Simulation summary

Within r²SCAN+rVV10, an MFM capacitor at V = 0 (film: Pca21 ZrO2 (001), both electrodes: TiN (111) with Ti termination) (8 cation planes thick, rock-salt TiN strained to fit the film, abrupt single-domain model, polarization counted from cubic fluorite, with 1/2 O added for each outermost cation at its top interface, polarized away from the top interface, planes counted from the interface that the polarization points away from) (remark: not checked against measurements) is found to have a density of states at the Fermi level in cation plane 1 of 0.10 per eV per cation, a density of states at the Fermi level in cation plane 2 of 0.014 per eV per cation, a density of states at the Fermi level in cation plane 3 of 0.0038 per eV per cation, a density of states at the Fermi level in cation plane 4 of 0.0045 per eV per cation, a density of states at the Fermi level in cation plane 5 of 0.015 per eV per cation and a density of states at the Fermi level in cation plane 6 of 0.13 per eV per cation.
Within r²SCAN+rVV10, a shorted capacitor of tetragonal (P42/nmc) HfO2 (100) between O-ended RuO2(100) electrodes (8 cation planes thick, clamped to the polar phase's lattice, pseudocubic indices, fourfold axis in the plane along the polar phase's long axis, rutile RuO2 strained to fit the film, abrupt single-domain model, planes counted from an interface, mean of both sides) (remark: not checked against measurements; the film's middle turned polar; an electrode reconstructed) is found to have a density of states at the Fermi level in cation plane 1 of 0.052 per eV per cation, a density of states at the Fermi level in cation plane 2 of 0.00265 per eV per cation, a density of states at the Fermi level in cation plane 3 of 0.000265 per eV per cation and a density of states at the Fermi level in cation plane 4 of 1.75e-05 per eV per cation.